Simulation summary

| Crystal | Space group | Functional | Electron density of states mass [m_e] | Effective density of conduction states at 300 K [per cm³] | Distance to the next conduction band [eV] | Hole mass [m_e] | Hole density of states mass [m_e] | Effective density of valence states at 300 K [per cm³] |
|---|---|---|---|---|---|---|---|---|
| C15H8BrNS2 | P-1, no. 2 | r2SCAN+rVV10 | 4.7 | 2.6e+20 | 0.12 | 5.1 | 6.2 | 3.9e+20 |
| Ba3BrH5 | Cmcm, no. 63 | r²SCAN | 0.99 | 2.5e+19 | 0.19 | 1.1 | 1.3 | 3.9e+19 |